formula	space group	system	theory	result
Rh2Cu	I4/mcm	+1.5% biaxial strain in the (100) plane	DFT-r2SCAN	density of electronic states g(E) within roughly 0.2 eV on either side of the Fermi level 0.872 states/eV per atom; spin polarization P close to the Fermi level -57.35 %; largest on-site spin moment 1.148 Bohr magnetons
Mg2ScSbO2	I4/mmm	at 4 GPa	DFT-PBE	density of electronic states g(E) within roughly 0.2 eV on either side of the Fermi level 0.025 states/eV per atom
trigonal SnTi2CGe2	No. 156	-	DFT (LDA)	density of electronic states g(E) within roughly 0.2 eV on either side of the Fermi level 0.572 states/eV per atom
hexagonal NbWTe4	No. 187	+2% [1-100] uniaxial strain, lateral dimensions fixed	rev-vdW-DF2	density of electronic states g(E) within roughly 0.2 eV on either side of the Fermi level 0.569 states/eV per atom; strain energy Es 3.348 meV per atom; applied uniaxial stress (σ > 0 for tension) 2.184 GPa